crystal, system, method, ∠(C–Rh–H)_max [deg]
gaseous RhH(CO)4⁺, "doublet, cation of: tetracarbonylhydridorhodium", ωB97X-D3(BJ), 175